DFT results

1. TiTl2O5 (space group No. 62): perturbation theory for the dielectric response (r2SCAN) high-frequency dielectric constant ε_∞ used in the polaron model 6.44
2. K2Ag(HF2)I2 (space group C2221): perturbation theory for the dielectric response (r2SCAN) high-frequency dielectric constant ε_∞ used in the polaron model 3.17